crystal; space group; theory; largest local moment [μ_B]; saturation magnetization [T]; E(lowest non-FM order) − E(FM) [meV per magnetic atom]
CoCrO5P; C2/c; DFT (r2SCAN); 2.58; 0.00; -31